compound & space group & system & functional & calculated band gap [eV] \\
\hline
Ti3InN & Pm-3m & +1% biaxial strain in the (001) plane & PBEsol & 0.00 \\
Al₄AsSe₃ & I4/mmm, no. 139 & - & HSE06 & 0.00 \\